Calculated properties

We ran a mean-field microkinetic model on r2SCAN+rVV10//rev-vdW-DF2 (worse than guessing on published processes) on thermal atomic layer deposition of NbSi₂ from Nb(CH₃O)₅ followed by Si₃H₈ on the Si-terminated NbSi₂(101̄2) surface (doses: 10 Pa for 2 s then 100 Pa for 10 s, with 5 s purges) (remark: this model missed its lab check; growth from the precursor alone may be false; the model has no sink for the precursor's carbon, so any that stays limits growth; saturation is unsure, as dense layers rebuild the surface; no growth of NbSi2, with solid SiO2 favoured; that may be false, as this functional puts deposition too far uphill; not yet steady) and found that its net GPC (Nb, 300 °C) is 0.00 atoms/nm² and its net GPC (Si, 300 °C) is 0.0083 atoms/nm².